α-cristobalite SiO2(101) with 4.9 single silanols per nm², band of the bend of OH bonded to Si (the lower in wavenumber of 2 such; 2 modes per cell) at the reacting site before the step Al-O-H* + HfCl4 → Al-O-HfCl3* + HCl (earlier: AlMe3 monomer binds at O-H and loses Me as CH4, then H2O replaces the grafted group's Me with OH, releasing CH4 (twice)), 1.6 nm² cell by DFT-PBEsol (remark: such values missed their lab check in r2SCAN+rVV10; less sure, as it couples to atoms that were held) => harmonic wavenumber (intensity-weighted mean) 836 cm-1
sinoite (Si2N2O), B incorporated on the Si sublattice (B_Si), charge +1, C1 symmetry, local vibrational mode: the 3rd highest of 3, in a phonon gap by DFT-r2SCAN (remark: its lab check passed, but had no case like this) => harmonic wavenumber 820 cm-1, harmonic wavenumber (¹⁰B in place of ¹¹B at the defect's B) 823 cm-1, harmonic wavenumber (¹⁵N in place of ¹⁴N at an N 1.58 Å from the defect's B) 805 cm-1
amorphous InGaZnO4 with 6.9 OH per nm², loss peak (mostly the O-H stretch of weakly hydrogen-bonded OH bonded to Ga and In) in the infrared difference spectrum (after less before, reacting groups only, field normal to the surface, 20 cm-1 line width) of the step O-H* + O-Si(SiCl3)Cl2* → (O)2Si(SiCl3)Cl* + HCl (earlier: Si2Cl6 binds at O-H and loses Cl as HCl; SiCl3 = trichlorosilyl), 1.2 nm² cell by r2SCAN+rVV10 (remark: such values missed their lab check in r2SCAN+rVV10; one small patch, and a learned potential made the glass; the product may have lower forms) => harmonic wavenumber 3709 cm-1
adsorbate-free monoclinic HfO2(-111), band of the umbrella of CH3 bonded to Si (2 modes per cell) at the reacting site after the step SiMe2(NMe2)2 → SiMe2(NMe2)* + NMe2*, supercell cross-section 1.3 nm² by rev-vdW-DF2 (remark: such values missed their lab check in r2SCAN+rVV10; the product may have lower forms) => harmonic wavenumber (intensity-weighted mean) 1245 cm-1
β-Si3N4(0001) with surface densities of 6.0 nm⁻² for NH2 and 6.0 nm⁻² for NH, band of the twist of NH2 bonded to Hf and Si (the lower in wavenumber of 2 such; one mode per cell) at the reacting site after the step N-HfCl(NH2)2* + NH3 → N-Hf(NH2)3* + HCl (earlier: HfCl4 binds at N-H and loses Cl as HCl, then NH3 replaces the grafted group's Cl with NH2, releasing HCl (twice)), supercell cross-section 1.5 nm² by rev-vdW-DF2 (remark: such values missed their lab check in r2SCAN+rVV10; the product may have lower forms) => harmonic wavenumber 887 cm-1
bare molybdenum (110) substrate, band of the symmetric Si-C stretch of CH3 bonded to Mo and Si (one mode per cell) at the reacting site after the step SiMe3(NMe2) → SiMe3* + NMe2*, supercell cross-section 1.1 nm² by rev-vdW-DF2 (remark: such values missed their lab check in r2SCAN+rVV10; the product may have lower forms) => harmonic wavenumber 573 cm-1
4H-SiC, Sc–F complex (Sc_Si–F_i), 4H polytype, charge -2, Cs symmetry, local vibrational mode: the 2nd highest of 4, mostly of atoms other than the defect's F by DFT-r2SCAN => harmonic wavenumber 1053 cm-1, harmonic wavenumber (¹³C in place of ¹²C at a C 2.24 Å from the defect's F) 1021 cm-1
pristine MgO(100), band of the antisymmetric deformation of CH3 bonded to N (mixed with the antisymmetric deformation of CH3 bonded to Si; 4 modes per cell) at the reacting site after the step SiMe3(NMe2) → SiMe3* + NMe2*, supercell cross-section 1.4 nm² by r2SCAN+rVV10 (remark: such values missed their lab check in r2SCAN+rVV10; the product may have lower forms) => harmonic wavenumber (intensity-weighted mean) 1493 cm-1, harmonic wavenumber with D in place of H 1077 cm-1
bare iridium (111) substrate, band of the rock of CH3 bonded to N (the highest in wavenumber of 3 such; one mode per cell) at the reacting site before the step NMe2* + H* → HNMe2 (earlier: HNMe2 dissociates at a bond to H), supercell cross-section 1.0 nm² by rev-vdW-DF2 (remark: such values missed their lab check in r2SCAN+rVV10) => harmonic wavenumber 1156 cm-1
otherwise clean Si(111)-2×2 with adatoms, band of the Si-Cl stretch of Cl bonded to Si (mixed with the motion of the slab's own bonds; one mode per cell) at the reacting site before the step Cl* + H* → HCl(g) (at an adatom and the nearest rest atom (Si-Cl and Ge-H)), supercell cross-section 1.5 nm² by DFT-PBEsol => harmonic wavenumber 534 cm-1
bare Ru(0001), band of the umbrella of CH3 bonded to Si (one mode per cell) at the reacting site before the step SiMe3* → SiMe2* + Me* (earlier: SiMe3(NMe2) dissociates at its bond to NMe2), 1.0 nm² cell by rev-vdW-DF2 (remark: such values missed their lab check in r2SCAN+rVV10) => harmonic wavenumber 1203 cm-1
cubic Y2O3 in Ia-3, N on O's site next to Si on Y's site, charge +1, C1 symmetry, local vibrational mode: the 4th highest of 5 by DFT-r2SCAN (remark: its lab check passed, but had no case like this) => harmonic wavenumber 710 cm-1, harmonic wavenumber (³⁰Si in place of ²⁸Si at the defect's Si) 707 cm-1, harmonic wavenumber (¹⁵N in place of ¹⁴N at the defect's N) 700 cm-1, harmonic wavenumber (¹⁸O in place of ¹⁶O at an O 1.69 Å from the defect's Si) 695 cm-1
theta-Al2O3 in C2/m, N on O's site, charge +2, at a 3-fold site of O, C1 symmetry, local vibrational mode: the only one, mainly a stretch of O-N by DFT-r2SCAN (remark: its lab check passed, but had no case like this) => harmonic wavenumber 1031 cm-1, harmonic wavenumber (¹⁵N in place of ¹⁴N at the defect's N) 1012 cm-1, harmonic wavenumber (¹⁸O in place of ¹⁶O at an O 1.40 Å from the defect's N) 1007 cm-1
hexagonal La2O3 in P-3m1, N–Zr complex (N_O–Zr_La), charge +3, at a 4-fold site of O, C1 symmetry, local vibrational mode: the only one found about its light atoms, mainly a stretch of O-N by PBEsol at r2SCAN's lattice (remark: its lab check passed, but had no case like this) => harmonic wavenumber 1090 cm-1
α-Ge, As–B complex (As_Ge–B_Ge), at the measured lattice, charge 0, C3v symmetry, local vibrational mode: the 2nd highest of 2 by RPBE => harmonic wavenumber (64-site cell, one k-point) 476 cm-1
zinc-blende AlAs in F-43m, O on As's site, charge -1, Cs symmetry, local vibrational mode: the 3rd highest of 8, mostly of atoms other than the defect's O, in a phonon gap by DFT-r2SCAN (remark: its lab check passed, but had no case like this) => harmonic wavenumber 295 cm-1, harmonic wavenumber (64-site cell, one k-point) 294 cm-1, harmonic wavenumber (¹⁸O in place of ¹⁶O at the defect's O) 293 cm-1
wurtzite ZnO in P6_3mc, Al incorporated on the Zn sublattice (Al_Zn), charge +1, C3v symmetry, local vibrational mode: the 2nd highest of 5, mainly a stretch of O-Al by HSE06 at r2SCAN's lattice (remark: its lab check passed, but had no case like this) => harmonic wavenumber 688 cm-1
rutile GeO2 in P4_2/mnm, Al–N complex (Al_Ge–N_O), charge +4, C1 symmetry, local vibrational mode: the 2nd highest of 4 found about its light atoms, an asymmetric O-N-O stretch by DFT-r2SCAN (remark: its lab check passed, but had no case like this; the defect has a further local mode, which wasn't calculated; further local modes may be missing) => harmonic wavenumber 1163 cm-1, harmonic wavenumber (¹⁵N in place of ¹⁴N at the defect's N) 1138 cm-1, harmonic wavenumber (¹⁸O in place of ¹⁶O at an O 1.27 Å from the defect's N) 1147 cm-1
wurtzite GaN in P63mc, interstitial N next to interstitial N, charge 0, C1 symmetry, local vibrational mode: the 3rd highest of 7 found about its light atoms by PBEsol at r2SCAN's lattice => harmonic wavenumber 969 cm-1